Crystal	Symmetry	System	Functional	Energy relative to the unstrained cell [meV/atom]	Mean in-plane stress, positive in tension [GPa]
trigonal Mg1 O4 Zn3	P3m1	under biaxial strain of -2.4% in the (11-20) plane	PET-OMat-S (machine-learned potential)	7.554	-3.925